Calculated properties

an M-phase (P21/c) ZrO2 (-101) film with 8 layers of metal ions and vacuum on both sides (per face and per 35 Å² cell: 3 O exchanged, each for 2 F) was studied in one-shot HSE06 on r2SCAN+rVV10 orbitals and geometries (remark: this method missed its lab check; the k-mesh can miss a band edge), where its mean bulk-based ionization potential (IP) of the top and bottom surfaces equals 9.11 eV. Within HSE06 on r2SCAN+rVV10 geometries, a free-standing (001) film of 6 cation layers cut from monoclinic (P21/c) HfO2 (with 2 × (O replaced by 2 F) on each face per 26 Å² cell) (remark: this method missed its lab check; the k-mesh can miss a band edge) is found to have a mean bulk-based ionization potential (IP) of the top and bottom surfaces of 10.34 eV. a free-standing (101) film of 8 cation layers cut from polar orthorhombic (Pca21) Hf0.5Zr0.5O2 (polar axis c, Hf and Zr in alternate planes, with 1 × (NH2⁻ added on the positive face and H⁺ added on the negative face) per 37 Å² cell) was studied in HSE06 on r2SCAN+rVV10 geometries (remark: this method missed its lab check; sensitive to the arrangement of H; the k-mesh can miss a band edge), where its depth of the bulk valence band maximum below the vacuum level of the positive polar face equals 7.23 eV and its E_vac − E_VBM(bulk) at the negative polar surface equals 6.72 eV.